Calculated properties

At the r2SCAN level, AlMgO4Rh (Imma, orthorhombic) shows a volumetric mass density of 5.04 g/cc, a ΔE vs. competing phases of -11 meV/atom and an E_coh per atom of 5.54 eV/atom.
According to r2SCAN+rVV10, In2S5Ti (C2/m, monoclinic) has a volumetric mass density of 4.13 g/cc, a ΔE vs. competing phases of 75 meV/atom and an E_coh per atom of 4.17 eV/atom.
According to r2SCAN+rVV10, TlAgAlF7 (Imma) has a volumetric mass density of 4.99 g/cc, a ΔE vs. competing phases of 108 meV/atom and an E_coh per atom of 4.07 eV/atom.
At the r2SCAN level, Th2Zn17 (R-3m, rhombohedral) shows a volumetric mass density of 8.63 g/cc, a ΔE vs. competing phases of -21 meV/atom, an E_coh per atom of 2.20 eV/atom and a N(EF) of 0.21 per eV per atom.
At the r2SCAN level, magnesium hexafluorostannate (R-3, rhombohedral) shows a volumetric mass density of 3.98 g/cc, a ΔE vs. competing phases of -94 meV/atom and an E_coh per atom of 4.45 eV/atom.
At the r2SCAN level, C2CoNd (Amm2, orthorhombic) shows a volumetric mass density of 7.26 g/cc, a ΔE vs. competing phases of 19 meV/atom and a N(EF) of 0.34 per eV per atom.
According to r2SCAN+rVV10, CdCl3KTe2W (R3, rhombohedral) has a volumetric mass density of 5.27 g/cc and an E_coh per atom of 3.54 eV/atom.
At the r2SCAN level, Ti6InSb (Pm-3) shows a volumetric mass density of 5.96 g/cc, a ΔE vs. competing phases of 1 meV/atom, an E_coh per atom of 4.45 eV/atom and a N(EF) of 0.67 per eV per atom.
At the r2SCAN level, AgS2Sc (I41/amd, tetragonal) shows a volumetric mass density of 4.57 g/cc, a ΔE vs. competing phases of 50 meV/atom and an E_coh per atom of 4.58 eV/atom.
At the r2SCAN level, Mg2ScY (R-3m, rhombohedral) shows a volumetric mass density of 2.86 g/cc, a ΔE vs. competing phases of 143 meV/atom, an E_coh per atom of 2.83 eV/atom and a N(EF) of 0.94 per eV per atom.
According to r2SCAN, SnWMo2O8 (P-1) has a volumetric mass density of 7.57 g/cc, a ΔE vs. competing phases of 55 meV/atom and an E_coh per atom of 5.78 eV/atom.
At the r2SCAN level, FeNi3B2 (Fmm2) shows a volumetric mass density of 8.04 g/cc, a ΔE vs. competing phases of 49 meV/atom, an E_coh per atom of 5.40 eV/atom and a N(EF) of 0.60 per eV per atom.
At the r2SCAN level, HfN6ScZn6 (P-3m1, trigonal) shows a volumetric mass density of 7.19 g/cc, a ΔE vs. competing phases of 119 meV/atom, an E_coh per atom of 3.97 eV/atom and a N(EF) of 0.15 per eV per atom.
According to r2SCAN, Li2S6Ta3 (P63/mcm, hexagonal) has a volumetric mass density of 6.61 g/cc, a ΔE vs. competing phases of -14 meV/atom, an E_coh per atom of 5.49 eV/atom and a N(EF) of 0.27 per eV per atom.
According to r2SCAN, Nb19Ge5 (P2/m) has a volumetric mass density of 8.54 g/cc, a ΔE vs. competing phases of 20 meV/atom, an E_coh per atom of 6.20 eV/atom and a N(EF) of 1.02 per eV per atom.
At the r2SCAN level, CaI3LaSi (P-3m1, trigonal) shows a volumetric mass density of 4.44 g/cc, a ΔE vs. competing phases of 12 meV/atom, an E_coh per atom of 3.97 eV/atom and a N(EF) of 0.17 per eV per atom.